MACE-MPA-0 (machine-learned potential) predicts that LaCuNiP2 (space group #119) has a bulk elastic modulus of 103 GPa.
MACE-MPA-0 (machine-learned potential) gives SrCr2C2 (space group #139) a bulk elastic modulus of 103 GPa.
MACE-MPA-0 (machine-learned potential) predicts that PtAgCu3 (space group #160) has a bulk elastic modulus of 145 GPa.
DFT-r2SCAN gives Eu4SSe2Te (space group Cmmm) a bulk elastic modulus of 45 GPa.